Computed values

PBE predicts that the (11-20) surface of PbSiGe2 (R3m) (4.2 Å film) has a surface energy of 0.53 J/m2.